1. Nb5GaSn2 (C2/c): DFT-PBEsol density of states N(E) averaged over approximately EF ± 0.4 eV 0.623 states/eV per atom